| formula | case | theory | remark | transition level above valence band of In0.5Ga0.5As (0/-1) [eV] |
|---|---|---|---|---|
| V_In centre in the near-interface region of Al2O3 on cation-terminated In0.5Ga0.5As(001) | interface 2: lower cation-terminated In0.5Ga0.5As(001) against Al2O3, depth in In0.5Ga0.5As: 0.3 Å, nearest neighbors of site: 2 As + 3 O | HISS | one site in one model; a metastable level in HSE06; includes a wider rearrangement of the stack; not converged with the cell's size; the same calculation in HSE06 missed its lab check | 0.05 |